PBE gives iron cobalt boride (FeCoB₂) (Pbcm) (2 + 2 superlattice) (remark: not the ground state) a ρ of 7.196 g/cm3, an average nearest-neighbor distance of 1.976 Å, an a-axis length of 5.665 Å, a b-axis lattice constant of 7.349 Å, a c-axis lattice parameter of 3.025 Å and a Co–neighbour distance averaged over the 7 closest atoms of 2.117 Å.
PBE+D3(BJ) gives molybdenum sulfide selenide (Pc) (2 + 2 superlattice) a ρ of 6.192 g/cm3, an average nearest-neighbor distance of 2.439 Å, an a-axis length of 6.481 Å, a b-axis lattice constant of 6.435 Å, a c-axis lattice parameter of 5.569 Å and a conventional unit-cell parameter β of 107.1 deg.
LDA gives ZnHgSTe (P3m1) a ρ of 6.867 g/cm3, an average nearest-neighbor distance of 2.426 Å, an a-axis length of 4.175 Å, a c-axis lattice parameter of 6.816 Å and a Zn–neighbour distance averaged over the 4 closest atoms of 2.508 Å.
PBEsol gives HfTiBC (Pc) (2 + 2 superlattice) a ρ of 9.478 g/cm3, an average nearest-neighbor distance of 2.007 Å, an a-axis length of 5.932 Å, a b-axis lattice constant of 4.797 Å, a c-axis lattice parameter of 6.137 Å and a conventional unit-cell parameter β of 90.03 deg.
PBE gives Pb2ZrTiO6 (P4mm) (1 + 1 superlattice) a ρ of 7.559 g/cm3, an average nearest-neighbor distance of 2.061 Å, an a-axis length of 3.992 Å, a c-axis lattice parameter of 8.953 Å, an average distance from Ti to the nearest atom of 1.758 Å and an average distance from Zr to the nearest atom of 1.931 Å.
PBEsol predicts that InGaPSb (P3m1) has a ρ of 5.211 g/cm3, an average nearest-neighbor distance of 2.525 Å, an a-axis length of 4.210 Å, a c-axis lattice parameter of 14.00 Å and a Sb–neighbour distance averaged over the 4 closest atoms of 2.681 Å.
PBEsol gives potassium lanthanum hafnium oxide (KLaHf₂O₆) (P4/mmm) a ρ of 7.717 g/cm3, an average nearest-neighbor distance of 2.197 Å, an a-axis length of 4.064 Å, a c-axis lattice parameter of 8.221 Å and a Hf–neighbour distance averaged over the 6 closest atoms of 2.053 Å.
r2SCAN predicts that CsSnIClBr (Pmmm) (3 + 3 superlattice) (remark: doubtful: the k-mesh, or the interpolation on it, may be too coarse) has a ρ of 4.018 g/cm3, an average nearest-neighbor distance of 3.137 Å, a c-axis lattice parameter of 17.83 Å, an I–neighbour distance averaged over the 2 closest atoms of 3.051 Å and a Cl–neighbour distance averaged over the 2 closest atoms of 2.860 Å.
r2SCAN predicts that Ni2Pd2SiGe3 (Pm) (1 + 1 superlattice) has a ρ of 8.300 g/cm3, an average nearest-neighbor distance of 2.370 Å, an a-axis length of 5.530 Å, a b-axis lattice constant of 3.473 Å, a c-axis lattice parameter of 6.002 Å and a conventional unit-cell parameter β of 90.28 deg.
PBE predicts that In2AlGaPAs3 (P3m1) (3 + 3 superlattice) has a ρ of 4.689 g/cm3, an average nearest-neighbor distance of 2.516 Å, an a-axis length of 4.171 Å, a c-axis lattice parameter of 41.05 Å, a Ga–neighbour distance averaged over the 4 closest atoms of 2.514 Å and an Al–neighbour distance averaged over the 4 closest atoms of 2.498 Å.
PBE gives Ru2NiPtGeSi3 (Pm) (2 + 2 superlattice) a ρ of 9.037 g/cm3, an average nearest-neighbor distance of 2.407 Å, an a-axis length of 6.312 Å, a b-axis lattice constant of 3.144 Å, a c-axis lattice parameter of 11.35 Å and a conventional unit-cell parameter β of 90.11 deg.
rev-vdW-DF2 predicts that SnGe₃Te₂Se₂ (Pm) has a ρ of 5.733 g/cm3, an average nearest-neighbor distance of 2.685 Å, an a-axis length of 4.639 Å, a b-axis lattice constant of 4.089 Å, a c-axis lattice parameter of 11.45 Å and a conventional unit-cell parameter β of 90.12 deg.
PBEsol predicts that Pt₂NiPdGe₂Si₂ (Pm) (1 + 1 superlattice) has a ρ of 10.65 g/cm3, an average nearest-neighbor distance of 2.400 Å, an a-axis length of 5.492 Å, a b-axis lattice constant of 3.552 Å, a c-axis lattice parameter of 6.051 Å and a conventional unit-cell parameter β of 90.07 deg.
PBEsol gives intermetallic IrPd (P4/mmm) (1 + 1 superlattice) a ρ of 17.42 g/cm3, an average nearest-neighbor distance of 2.715 Å, an a-axis length of 2.715 Å, a c-axis lattice parameter of 3.860 Å, a Pd–neighbour distance averaged over the 12 closest atoms of 2.720 Å and an Ir–neighbour distance averaged over the 12 closest atoms of 2.720 Å.
PBE gives TaNbAsP (Cm) (1 + 1 superlattice) a ρ of 9.389 g/cm3, an average nearest-neighbor distance of 2.557 Å, an a-axis length of 12.07 Å, a b-axis lattice constant of 3.388 Å, a c-axis lattice parameter of 6.848 Å and a conventional unit-cell parameter β of 106.4 deg.
PBEsol gives Li₂TaNbN₂Cl₂ (P6̄m2) (1 + 1 superlattice) a ρ of 6.118 g/cm3, an average nearest-neighbor distance of 2.230 Å, an a-axis length of 3.053 Å, a c-axis lattice parameter of 13.00 Å, a Nb–neighbour distance averaged over the 6 closest atoms of 2.546 Å and a Ta–neighbour distance averaged over the 6 closest atoms of 2.167 Å.
PBE gives Ta₂Nb₂C₂TeS (Pmm2) (1 + 1 superlattice) a ρ of 10.13 g/cm3, an average nearest-neighbor distance of 2.396 Å, an a-axis length of 3.108 Å, a b-axis lattice constant of 3.237 Å, a c-axis lattice parameter of 11.92 Å and a Te–neighbour distance averaged over the 6 closest atoms of 2.830 Å.
PBEsol predicts that ordered Hf₀.₅Zr₀.₅O₂ (Pc) (1 + 1 superlattice) has a ρ of 8.351 g/cm3, an average nearest-neighbor distance of 2.060 Å, an a-axis length of 5.027 Å, a b-axis lattice constant of 5.230 Å, a c-axis lattice parameter of 5.048 Å and a conventional unit-cell parameter β of 90.37 deg.
PBE predicts that Al₂InGaP₂As₂ (R3m) (2 + 2 superlattice) has a ρ of 3.960 g/cm3, an average nearest-neighbor distance of 2.430 Å, an a-axis length of 4.068 Å, a c-axis lattice parameter of 79.06 Å, a Ga–neighbour distance averaged over the 4 closest atoms of 2.467 Å and an In–neighbour distance averaged over the 4 closest atoms of 2.564 Å.
PBE gives intermetallic CoPd (R3̄m) (1 + 1 superlattice) a ρ of 10.27 g/cm3, an average nearest-neighbor distance of 2.648 Å, an a-axis length of 2.679 Å, a c-axis lattice parameter of 12.90 Å, a Pd–neighbour distance averaged over the 12 closest atoms of 2.664 Å and a Co–neighbour distance averaged over the 12 closest atoms of 2.664 Å.
PBEsol predicts that CoCuAl2 (P21) has a ρ of 5.939 g/cm3, an average nearest-neighbor distance of 2.395 Å, an a-axis length of 4.610 Å, a b-axis lattice constant of 4.626 Å, a c-axis lattice parameter of 4.626 Å and a conventional unit-cell parameter β of 90.35 deg.
r2SCAN gives intermetallic CuAgIn₅Sn (P4mm) (2 + 2 superlattice) a ρ of 7.897 g/cm3, an average nearest-neighbor distance of 2.992 Å, an a-axis length of 3.182 Å, a c-axis lattice parameter of 35.89 Å, a Cu–neighbour distance averaged over the 12 closest atoms of 2.950 Å and an Ag–neighbour distance averaged over the 12 closest atoms of 3.080 Å.
PBEsol predicts that Ti₂Zr₂SiGe (C2/m) (2 + 2 superlattice) has a ρ of 5.961 g/cm3, an average nearest-neighbor distance of 2.634 Å, an a-axis length of 9.927 Å, a b-axis lattice constant of 3.815 Å, a c-axis lattice parameter of 11.15 Å and a conventional unit-cell parameter β of 90.05 deg.
PBE gives NiPd (P4/nmm) (4 + 4 superlattice) a ρ of 10.40 g/cm3, an average nearest-neighbor distance of 2.556 Å, an a-axis length of 2.698 Å, a c-axis lattice parameter of 14.48 Å, a Pd–neighbour distance averaged over the 12 closest atoms of 2.747 Å and a Ni–neighbour distance averaged over the 12 closest atoms of 2.565 Å.